Simulation summary

Within MACE-MPA-0 (machine-learned potential), Fe₃Co₆InAl₂ in Immm ((001)-plane biaxial strain: -3.6%, cell clamped out of plane) is found to have an energy relative to the unstrained cell of 54.81 meV/atom and a mean in-plane stress, positive in tension of -22.14 GPa.
BC₂N in Pmm2 (+4.5% uniaxial deformation along [010]) was studied in DFT-LDA, where its energy relative to the unstrained cell equals 30.50 meV/atom and its uniaxial stress, positive in tension equals 35.82 GPa.
Within DFT (PBEsol), SrPbSbI in R3m (lattice fixed to that of SrPbAsI) is found to have a theoretical smallest direct gap of 1.427 eV.
As₂Sb₂SeTe₅ in Pm (+1% (001) biaxial strain) was studied in PBE+D3(BJ), where its longest distance from As to its first shell of neighbours equals 3.107 Å and its strain normal to the (001) plane equals -1.092 %.
Within DFT (PBE), InGaPAs in Cm (+1.5% (001) biaxial strain) is found to have an energy relative to the unstrained cell of 3.628 meV/atom and a mean in-plane stress, positive in tension of 1.573 GPa.
Within HSE06@PBE, WMoO₆ in Pmm2 is found to have a theoretical band gap of 1.84 eV.
Within DFT (PBEsol), InAuCu in Imma is found to have a density of states within about 0.2 eV of the Fermi level of 0.356 states/eV per atom.
Within PET-OMat-S (machine-learned potential), Fe₂PtNi in I4/mmm is found to have a volume of 11.8 Å³/atom.
Rb2LiBiCl6 in P4/mmm was studied in revPBE, where its hole mass (harmonic mean over directions) equals 0.240 m_e.
Within DFT (PBEsol), a sheet of copper difluoride (CuF₂) (lattice fixed to that of AgF₂) (remark: doubtful) is found to have a net magnetic moment of 0.31 μB/atom.
Within DFT (PBE), Li₂PbSn in P4/mmm (+1.5% uniaxial deformation along [110]) (remark: without LO-TO splitting) is found to have a highest zone-center phonon frequency of 276 cm-1.
Within RPBE, A15 Nb3Al in Pm-3n (-1% biaxial strain in the (001) plane) is found to have a density of states within about 0.2 eV of the Fermi level of 1.340 states/eV per atom.
YSc₂Ga₃N₆ in C2 ((010)-plane biaxial strain: +1.5%, cell clamped out of plane) was studied in DFT (PBEsol), where its mean distance to the nearest neighbour equals 2.141 Å, its shortest distance from N to its first shell of neighbours equals 2.063 Å and its longest distance from N to its first shell of neighbours equals 2.377 Å.
Within DFT (PBEsol), LuCo₂GeSi in I4mm is found to have a density of states within about 0.2 eV of the Fermi level of 0.576 states/eV per atom.
Within DFT-LDA, rock-salt europous oxide (+0.5% uniaxial deformation along [111]) is found to have a mean Fermi velocity of 1.382 10⁵ m/s and a largest spin moment on one atom of 6.667 μB. Experimentally, unstrained EuO (rock salt, Fm-3m) has an ordered moment of 6.9 μB (for Eu).
Within DFT (PBEsol), Hf₃Nb₃Al₆C₁₀ in P-3m1 is found to have a volume of 11.4 Å³/atom.